Simulation summary

According to HSE06, Hf2WSSe5 in P3m1 has a mean density of states in a window of roughly ±0.2 eV centred on EF of 0.168 states/eV per atom.
At the r2SCAN+SOC level, Zr4TiIn in P4/mmm shows a mean density of states in a window of roughly ±0.2 eV centred on EF of 1.149 states/eV per atom.
According to LDA, V2Ni in Fmmm, no. 69 has a mean density of states in a window of roughly ±0.2 eV centred on EF of 0.997 states/eV per atom and a mean carrier speed at the Fermi energy of 3.350 10⁵ m/s.
At the r2SCAN level, Mg3Sc3Zn2Al in P-62m, no. 189 (same cell size and shape as Mg3Y3Zn2Al) shows a mean density of states in a window of roughly ±0.2 eV centred on EF of 0.564 states/eV per atom.
According to HSE06, rocksalt TaO has a mean density of states in a window of roughly ±0.2 eV centred on EF of 0.507 states/eV per atom and a mean carrier speed at the Fermi energy of 9.743 10⁵ m/s.
According to LDA, ordered Hf0.25Zr0.75P in Pm-3m, no. 221 has a mean density of states in a window of roughly ±0.2 eV centred on EF of 0.402 states/eV per atom.
According to rev-vdW-DF2, Ag2ZnAsS4 in I-42m, no. 121 (same cell size and shape as Cu2ZnAsS4) has a mean density of states in a window of roughly ±0.2 eV centred on EF of 0.276 states/eV per atom.
At the r2SCAN+rVV10 level, V3Se2 in I4/mmm, no. 139 shows a mean density of states in a window of roughly ±0.2 eV centred on EF of 0.611 states/eV per atom.